ZnMgSe2 in R3m, hydrogen interstitial by DD-RSH-CAM → (+1/−1) thermodynamic transition level above the valence band edge 2.21 eV, (+1/−1) thermodynamic transition level below the conduction band edge 1.37 eV
delafossite AlAgO2 in R-3m, (01-15) face, terminated by half a layer of Ag, with O beneath, from the bulk band edges by r2SCAN → ionisation energy 4.7 eV
alpha-quartz SiO2 in P3221, boron-magnesium pair (B_Si–Mg_Si) by PBE0 → binding energy Eb (positive = bound) for (B_Si–Mg_Si) (q = -2) from B_Si (q = -1) + Mg_Si (q = -1) 0.33 eV
Mo4Y2O15 in P21/c, interstitial oxygen, in the growth regime where the defect forms most readily by r2SCAN with HSE06 band edges → energy of defect formation with the Fermi level at the gap centre 2.17 eV
AgZnInSe3 in Cm, Al on Zn's site by r2SCAN+rVV10 with HSE06 band edges → (+1/0) thermodynamic transition level above the valence band edge 0.94 eV, (+1/0) thermodynamic transition level below the conduction band edge 0.01 eV
VS2 in P63/mmc by r2SCAN+rVV10 → exfoliation energy per unit area 21.5 meV/Å^2, E_exf 63 meV atom⁻¹, E_exf (lower-energy stacking) 21.7 meV/Å^2, ionization potential (IP) of the isolated layer 6.30 eV
In4CuAg3Te8 in P-4, neutral copper vacancy, Cu-rich conditions by r2SCAN+rVV10 → ΔEf without atomic relaxation 0.44 eV
Rb2AgAs3Se6 in P21/c, N on Se's site, site 4e at 0.22 0.11 0.92 by DD-RSH-CAM (remark: further charges may be stable) → (0/−1) thermodynamic transition level above the valence band edge 0.83 eV, (0/−1) thermodynamic transition level below the conduction band edge 1.80 eV
Ga3Zr5 in P63/mcm, neutral gallium vacancy, Ga-rich conditions by r2SCAN → defect formation enthalpy ΔHf 3.2 eV
Sn2PdRuNb2 in I-42d, (110) face, Sn2PdRuNb2-terminated, with Sn2PdRuNb2 beneath by r2SCAN → surface energy 2.0 J/m²
AlFe3C in R-3m, (10-11) face, Fe2C-terminated, with FeAl beneath by r2SCAN → work function Φ 4.9 eV
Cu2Cd0.5Mg0.5SiSe4 in Pmn21, random substitutional alloy by HSE06 → calculated E_gap 1.8 eV